Compound; Symmetry; Case; Theory; Remark; Surface energy γ [J/m²]
RbK2OsO4; I-4m2; (100) surface, 15.8 Å film; r²SCAN; doubtful: the reference from which the result counts may be unsound; 0.5
Cr4InAlC2; P-6m2; (11-20) surface, 5.7 Å film; GGA-PBEsol; -; 2.5
Zr3Pt3ZnAl2; Amm2; (010) face, 18.3 Å film; r²SCAN; -; 2.1
ScAl2; P6/mmm; (11-20) face, 11.1 Å film; GGA-PBEsol; -; 1.4